Calculated properties

* trigonal Hg$_5$SeS$_4$ in P3m1: r2SCAN+rVV10 density 7.65 g/cm³, energy above competing phases 45 meV/atom, cohesive energy 2.07 eV/atom, states at Fermi level 0.01 per eV per atom
* monoclinic Hf$_4$Co$_2$In$_3$Ga$_2$ in C2/m: DFT-r2SCAN density 10.73 g/cm³, energy above competing phases 160 meV/atom, cohesive energy 4.61 eV/atom, states at Fermi level 0.34 per eV per atom
* tsumoite (bismuth monotelluride): vdW-DF-cx density 8.25 g/cm³, energy above competing phases 4 meV/atom, states at Fermi level 0.02 per eV per atom [experiment: density 8.23 g/cm³ (tsumoite, calculated from X-ray cell)]
* orthorhombic Sr$_3$In$_3$Al$_2$ in Cmcm: DFT-r2SCAN density 4.66 g/cm³, energy above competing phases 0 meV/atom, cohesive energy 2.96 eV/atom, states at Fermi level 0.28 per eV per atom